First-principles data

LDA (VWN) predicts that the copper(3 1 1) surface (film thickness 10.7 Å) (remark: doubtful: it includes the strain energy of another functional's geometry) has a surface formation energy of 2.11 J/m². Experiment gives Cu (Fm-3m) a mean surface energy of 1.67 J/m² (solid-vapour, used for boundary data at 1065 C). PET-OMat-S (machine-learned potential) gives the TiCo(1 1 0) surface (space group Pm3̄m, no. 221) (film thickness 8.3 Å) a surface formation energy of 1.70 J/m². PET-MAD-S 1.6 (machine-learned potential) gives the (010) surface of W3Ge2Si4 (space group C2/m) (4.6 Å film) a surface formation energy of 1.99 J/m². MACE-MPA-0 (machine-learned potential) gives the (100) surface of ZrPtGe2 (space group Pmn21) (8.2 Å film) a surface formation energy of 1.24 J/m². DFT (PBEsol) gives the (11-20) surface of BeCdSSe (space group R3m) (7.7 Å film) a surface formation energy of 0.37 J/m². DFT (PBEsol) gives the palladium monoselenide(112̄0) surface (space group P6₃/mmc, no. 194) (film thickness 7.6 Å) a surface formation energy of 0.63 J/m². DFT (PBEsol) gives the SnPd(0 0 1) surface (space group Pnma, no. 62) (film thickness 6.3 Å) a surface formation energy of 1.06 J/m². PET-OMat-S (machine-learned potential) gives the (0 1 0) facet of arsenopyrite (iron sulfarsenide) (film thickness 14.0 Å) a surface formation energy of 1.04 J/m². PET-OMat-S (machine-learned potential) gives the ordered PbTe₀.₅Se₀.₅(1 1 0) surface (space group Pmc2₁, no. 26) (film thickness 9.6 Å) a surface formation energy of 0.16 J/m². DFT (PBE) predicts that the ordered Zn₀.₅Hg₀.₅S₀.₅Te₀.₅(112̄0) surface (space group P3m1, no. 156) (film thickness 4.3 Å) has a surface formation energy of 0.11 J/m². DFT (PBE) predicts that the (111) surface of fluorite-type PtSn2 (space group Fm-3m) (3.7 Å film) (remark: doubtful: it includes the strain energy of another functional's geometry) has a surface formation energy of 0.55 J/m². DFT (LDA) predicts that the ordered Ga₀.₅Al₀.₅BN₂(112̄0) surface (space group P3m1, no. 156) (film thickness 4.3 Å) has a surface formation energy of 1.60 J/m². WC gives the α-PbO2-type germanium oxide(0 1 0) surface (film thickness 8.1 Å) (remark: doubtful: it includes the strain energy of another functional's geometry) a surface formation energy of 1.62 J/m². PBEsol+D3 gives the Cd₂MgS₂Se(112̄0) surface (space group P3m1, no. 156) (film thickness 4.2 Å) (remark: doubtful: it includes the strain energy of another functional's geometry) a surface formation energy of 0.57 J/m². PET-OMAD-S (machine-learned potential) gives the (11-20) surface of HgZnSeTe (space group P3m1) (4.3 Å film) a surface formation energy of 0.12 J/m². MACE-MPA-0 (machine-learned potential) gives the NiPtRu₂(1 1 0) surface (space group P4mm, no. 99) (film thickness 7.6 Å) a surface formation energy of 2.40 J/m².